Calculated properties

## LaPbAlNbO6 in F-43m
PET-MAD-S 1.6 (machine-learned potential) results
volume: 12.0 Å³ per atom

## InNa3Se2 in Pmmm
WC results
remark: doubtful: the k-mesh, or the interpolation on it, may be too coarse
volume: 31.2 Å³ per atom